Formula, Space group, System, Theory, Result
NaRa2O6At, #225, "neutral missing O atom, calculated in a cell of 30 atoms", r2SCAN+D3(BJ)-ATM, calculated widest band gap in the vicinity of the Fermi level 1.144 eV; calculated HOMO-LUMO energy gap ΔEHL 0.526 eV
Ag3CuCo2Sn2, #166, "Pt incorporated on the Cu sublattice, 1 out of 4", DFT (PBEsol), average DOS within approximately ±0.4 eV of the Fermi level 0.629 states/eV per atom; degree of spin polarisation around EF -29.81 %; largest local magnetic moment (spin contribution) 0.825 Bohr magnetons
In3AsS3, Cm, "(010) surface, 10.1 Å film", DFT-LDA, "calculated direct gap Eg,dir 0.976 eV"
Ba2LaNbO6, #12, "Eu incorporated on the La sublattice, 1 out of 4", r2SCAN meta-GGA, calculated widest band gap in the vicinity of the Fermi level 2.259 eV; calculated HOMO-LUMO energy gap ΔEHL 0.709 eV